When a neutral Sn vacancy in full-Heusler Ni2HfSn (Fm-3m) (Sn-rich) is calculated with r2SCAN (remark: ends as Ni on Sn's site beside a vacancy of Ni), the defect formation energy is 1.41 eV.
We ran HSE06 on a (100) slab of Cr₂SnTeO₈ (Cmmm) (top layer 2 O, then Cr₂SnTeO₄, from the bulk band edges) and found that its electron affinity is 4.45 eV.
When the point defect Mg_Sc in CuScSb₂S₅ (Cmc2₁) (Δμ at the growth limit of lowest defect ΔH_f) is calculated with r²SCAN+rVV10 with HSE06 band edges (remark: further charges may be stable), the formation energy with Fermi level at valence band top (charge +1) is 1.63 eV, the formation energy with Fermi level at valence band top (charge 0) is 1.16 eV and the formation energy with Fermi level at valence band top (charge -1) is 1.22 eV.
We ran r²SCAN with HSE06 band edges on the point defect Tiᵢ in hexagonal barium metatitanate (remark: further charges may be stable; The perfect crystal gains by a distortion that a defect or a carrier set off in another calculation, so it is probably unstable at 0 K, and these numbers are for the undistorted form) and found that its emission width at 300 K (hole capture at charge +3) is 0.51 eV.
When the point defect Znᵢ in zinc hexafluorostannate (ZnSnF₆) (R3̄) is calculated with DD-RSH-CAM (remark: further charges may be stable), the transition level above valence band (+2/0) is 8.18 eV and the transition level below conduction band (+2/0) is 2.57 eV.
When interstitial H in Cd2SeS (P-4m2) (in the growth that favours it most) is calculated with r²SCAN+rVV10 with HSE06 band edges (remark: further charges may be stable), the formation energy with Fermi level in mid gap is 1.18 eV.
We ran r²SCAN with HSE06 band edges on Li on Pr's site in LiPrO2 (P21/c) (remark: further charges may be stable) and found that its zero phonon line (electron capture at charge -1) is 3.78 eV, its relaxation energy (electron capture at charge -1) is 1.18 eV, its mean phonon energy (electron capture at charge -1) is 46 meV, its lower bound on the Huang Rhys factor (electron capture at charge -1) is 25.4, its classical barrier to nonradiative capture (electron capture at charge -1) is 1.44 eV and its emission peak if radiative (electron capture at charge -1) is 2.60 eV.
When interstitial As in InAsSe3 (C2/m) (in the growth that favours it most) is calculated with r²SCAN+rVV10 with HSE06 band edges (remark: further charges may be stable), the formation energy with Fermi level in mid gap is 0.13 eV.
We ran HSE06 on the (321) surface of α-CsCl (Pm-3m) (ending in half a plane of CsCl over CsCl, from the bulk band edges) and found that its electron affinity is -0.10 eV.
We ran r²SCAN+rVV10 with HSE06 band edges on the point defect Li_Mg in BaMg₂Sb₂ (P3̄m1) and found that its transition level above valence band (0/-1) is 0.03 eV and its transition level below conduction band (0/-1) is 1.33 eV.
When a (0001) slab of CaZn₂As₂ (P3̄m1) (top layer Zn, then As, from the bulk band edges) is calculated with HSE06, the electron affinity is 3.28 eV.
When the (1-10) surface of Sr2Sn(Se4)(OH)6·6H2O (P-1) (ending in H (out of OH3) over O, H, Sr, OH2 (out of OH3) and 2 O, from the bulk band edges) is calculated with HSE06, the ionization energy is 4.97 eV.
When the (20-1) surface of Mg2TaN3 (C2/c) (ending in Mg2TaN3 over Mg2TaN3) is calculated with r2SCAN, the tensile surface stress averaged over directions is 2.6 N/m.
We ran r2SCAN on a (101) slab of BaRu₂P₂ (I4/mmm) (top layer a half-occupied layer of Ba, then Ru) and found that its surface energy is 1.54 J/m2.
We ran r²SCAN with HSE06 band edges on interstitial In in calcite-type InBO3 (R-3c) (remark: further charges may be stable) and found that its unpaired electrons (charge +3) is 0.00, its unpaired electrons (charge +2) is 1 and its unpaired electrons (charge +1) is 0.00.
We ran DD-RSH-CAM on Cu on Ga's site in chalcopyrite CuGaS2 (I-42d) and found that its transition level above valence band (0/-1) is 0.78 eV, its transition level below conduction band (0/-1) is 1.98 eV, its transition level above valence band (-1/-2) is 2.06 eV and its transition level below conduction band (-1/-2) is 0.71 eV.
When a (100) slab of Bi₂AsS₂ (C2/m) (top layer S, then Bi and As, from the bulk band edges) is calculated with HSE06, the ionization energy is 5.28 eV.
We ran r²SCAN+U on a (201̄) slab of AlWO₄ (C2/m) (top layer O, then O and Al) and found that its outer atoms move out from slab middle (O) is -0.15 Å.
When the point defect Ga_Sr in strontium gallate (SrGa₂O₄) (P2₁/c) (4e (0.22, 0.61, 0.23)) is calculated with DD-RSH-CAM, the transition level above valence band (+1/0) is 3.90 eV, the transition level below conduction band (+1/0) is 2.72 eV, the transition level above valence band (0/-1) is 4.58 eV and the transition level below conduction band (0/-1) is 2.03 eV.
We ran HSE06 on the point defect Sn_Nb in B-diniobium pentoxide (C2/c) and found that its transition level above valence band (+1/0) is 0.62 eV, its transition level below conduction band (+1/0) is 3.48 eV, its transition level above valence band (0/-1) is 1.07 eV and its transition level below conduction band (0/-1) is 3.02 eV.
We ran r²SCAN with HSE06 band edges on the point defect Al_Zn in Zn₂AlO₂N (Cmc2₁) and found that its transition level above valence band (+1/0) is 3.26 eV and its transition level below conduction band (+1/0) is 0.05 eV.
When the point defect Se_Br in Nb₃SBr₇ (P3m1) (3d site at (0.83, 0.17, 0.73), at the chemical potential limit giving the lowest defect formation energy) is calculated with r²SCAN+rVV10 with HSE06 band edges, the formation energy with Fermi level in mid gap is 0.50 eV.
We ran r2SCAN on a (0001) slab of Mg₂MoB₆ (P6/mmm) (top layer Mg₂Mo, then 6 B and, on the other side, top layer 6 B, then Mg₂Mo) and found that its mean surface energy is 2.76 J/m² and its mean tensile surface stress averaged over directions is 2.3 N/m.
When the Ti_Hf-F_O complex in hafnium(IV) silicate (HfSiO₄) (I4₁/amd) is calculated with PBE0, the binding energy (positive if they attract) (F_O(+1) + Ti_Hf(0) → F_O–Ti_Hf(+1)) is 0.30 eV and the binding energy (positive if they attract) (F_O(+1) + Ti_Hf(-1) → F_O–Ti_Hf(0)) is 0.84 eV.